Calculated properties

Task: estimate the r²SCAN result for tetragonal Zr$_2$Cu$_2$Pb (space group P4/mbm).
Answer: formation energy -0.23 eV per atom

Q: What does r²SCAN give for Li3BiF6 (space group Pmn21)?
A: The magnetic moment is 0.00 μB per atom.

Q: What does HSE give for CsKI2 (space group R-3m)?
A: The theoretical band gap is 4.94 eV.

Task: estimate the r²SCAN result for Tc3Ir (space group P63/mmc).
Answer: shear modulus 186 GPa and Young's modulus 472 GPa